hexagonal Te2Se [P63mc] (relaxed from Cmc2_1) was studied in r²SCAN+D3(BJ), where its V/N equals 30 Å^3/atom.

As measured, Cd (distorted hexagonal, P63/mmc) at ambient pressure has a density of 8.65 g/cm³. As measured, Cd (hcp, P63/mmc) at ambient pressure has a = 2.98, c = 5.62 Å (298 K). Within r²SCAN, hcp cadmium (under an applied pressure of 1.5 GPa) (remark: doubtful: the k-mesh, or the interpolation on it, may be too coarse) is found to have a cell length a of 3.008 Å, a length of lattice vector c of 5.359 Å, a crystallographic density D_x of 8.888 g/cm3, an average nearest-neighbour interatomic distance of 3.008 Å, a shortest Cd nearest-neighbour distance of 3.008 Å and a longest Cd bond length in the first coordination shell of 3.193 Å.